DFT results

[r2SCAN molecular dynamics] fluorinated monoclinic HfO2(001), with 7.6 bridging F per nm², then modified (added HF: 0.9 per nm²), recoil ejection of HfF3 from the surface, single trajectory, E_recoil = 11.89 eV, HfF₃ with its bridging ligands kicked collectively along the outward normal, 4 Hf–O + 2 F–Hf bonds to the surface, Hf depth 1.74 Å below the top atom, cell area 1.06 nm², 0 K, leaving fragment = kicked atoms + ligands still attached − any lost (remark: may be off, as the trajectory didn't conserve energy well): rise of the departing fragment (at 17.8 fs) = 0.54 Å, rise of the departing fragment (at 35.8 fs) = 1.02 Å, rise of the departing fragment (at 56.8 fs) = 1.51 Å, rise of the departing fragment (at 82.3 fs) = 2.02 Å, rise of the departing fragment (at 113.8 fs) = 2.50 Å, rise of the departing fragment (at 157.3 fs) = 3.01 Å
[r2SCAN molecular dynamics] Si(100)-(2×1):H surface (one H per dimer atom) after substitution of Br for H at 1.7 sites/nm², recoil ejection of SiBr from the surface, kick along the outward normal to the group SiBr as a whole, which has 3 Si-Si bonds to the surface and whose Si lies 2.08 Å below the highest atom, 1.18 nm² cell at 0 K, one trajectory after a recoil of 19.06 eV, the departing fragment being the kicked atoms with any ligands that hung on them, less any that have broken away: rise of the departing fragment (at 9.02 fs) = 0.52 Å, rise of the departing fragment (at 18.4 fs) = 1.04 Å, rise of the departing fragment (at 28.02 fs) = 1.53 Å, rise of the departing fragment (at 37.97 fs) = 2.02 Å, rise of the departing fragment (at 50.03 fs) = 2.57 Å, rise of the departing fragment (at 60.82 fs) = 3.04 Å